Calculated properties

Within PBE+D3(BJ), nickel phosphorus trisulfide in C2/m, #12 (-1% equibiaxial strain in (001)) is found to have a net magnetic moment of 0.0 μB per atom.

Within DFT-PBEsol, SrRuO3 in P4/mbm is found to have a net magnetic moment of 0.3 μB per atom. Experiment gives SrRuO3 (Pnma) a saturation moment per atom of 0.32 μB.

Within LDA+U, TiAlI6 in R3 (on the lattice of TiCrI6) is found to have a net magnetic moment of 0.1 μB per atom.

Within DFT-PBEsol, manganese telluride in Fm-3m, #225 (remark: not the ground state) is found to have a net magnetic moment of 2.1 μB per atom.

VPO4F in C2/c, #15 was studied in DFT-r2SCAN, where its net magnetic moment equals 0.1 μB per atom.

CoBa3O4F in I4/mcm, #140 was studied in DFT-r2SCAN, where its net magnetic moment equals 0.0 μB per atom.

GaCoCa2O5 in Ima2, #46 was studied in PBE+U, where its net magnetic moment equals 0.0 μB per atom.

Within DFT (LDA), manganese sulfide in P6_3/mmc, #194 (lattice fixed to that of MnSe) is found to have a net magnetic moment of 0.0 μB per atom.